LuB12 (lutetium dodecaboride) (space group Fm-3m), (001) surface plane, d_slab = 3.7 Å
functional: r2SCAN
work function: 6.0 eV
expt.: LuB12 (phase not stated): work function = 4.3 eV (compact sample, effective value at 1900 K, thermionic emission)

RhMnZr2 (space group P4/mmm), (110) surface plane, d_slab = 9.0 Å
functional: HISS
remark: doubtful
work function: 4.0 eV

ZrCd3 (space group Pm-3m), (111) surface, 15.0 Å film
functional: r2SCAN
work function: 3.9 eV

Sn6V6La (space group P6/mmm), (10-11) surface plane, d_slab = 12.7 Å
functional: PBEsol
work function: 4.4 eV

Ag5La4Ca (space group P4/mmm), (110) surface plane, d_slab = 10.5 Å
functional: r2SCAN
work function: 2.9 eV

InPt2Sc3 (space group P4/mmm), (101) surface plane, d_slab = 12.6 Å
functional: vdW-DF2
work function: 4.1 eV

RhMnCaP2 (space group I-4m2), (100) surface plane, d_slab = 7.9 Å
functional: LDA
remark: doubtful
work function: 4.2 eV

Ca3SnSe4, (110) film, about 12 Å thick ({100} on the underlying cubic axes), with Cd for the outermost Ca
functional: optPBE-vdW
remark: doubtful
work function: 5.1 eV